compound  symmetry  method  result
RbLiMo3O10  Pnma  r²SCAN  hull distance 0.0 meV/atom; cohesive energy (E_coh) 5.37 eV/atom; theoretical density 4.02 g cm⁻³
YBi2TaO7  Imma  r²SCAN  zz component of the Y electric-field-gradient tensor in its principal axis system 14.7 ×10²¹ V/m²; EFG asymmetry parameter η at the Y site 0.24; zz component of the Ta electric-field-gradient tensor in its principal axis system 15.3 ×10²¹ V/m²; EFG asymmetry parameter η at the Ta site 0.88; Ta quadrupolar coupling constant CQ (absolute value) 1176 MHz; position of the highest-frequency peak in the tantalum NQR spectrum 231 MHz